Q: What does DFT (r2SCAN) give for K1 O6 Sc1 Zr2 (Amm2)?
A: The conduction-band effective mass is 1.63 mₑ.